Q: What does DFT-PBEsol give for Br atom adsorption on the (100) surface of Cu (space group #225) (unreconstructed, with the step along [011], on the vicinal (9 -1 1) surface with terraces 11.4 Å wide, one Br per 7.6 Å of step, with Br at the step, bonded to 2 Cu of the terrace, 2 Cu of the step's foot and 1 Cu of the step's edge)?
A: The vertical position with respect to the bulk-terminated step edge (positive upward) is 0.16 Å, the lateral offset from the unrelaxed step edge toward the lower terrace is 2.84 Å and the minimum Br-Cu distance is 2.51 Å.

Task: estimate the DFT-PBEsol result for adsorbed atomic C on the (111) surface of Rh (space group Fm-3m) (unreconstructed, with the B step (close-packed, with a triangular microfacet), on the vicinal (332) surface with terraces 12.3 Å wide, one C per 8.0 Å of step, with C at the step, in an fcc hollow, bonded to 2 Rh of the step's edge and 1 Rh of the terrace).
Answer: vertical position with respect to the bulk-terminated step edge (positive upward) 0.98 Å, lateral offset from the unrelaxed step edge toward the lower terrace -0.73 Å and minimum C-Rh distance 1.87 Å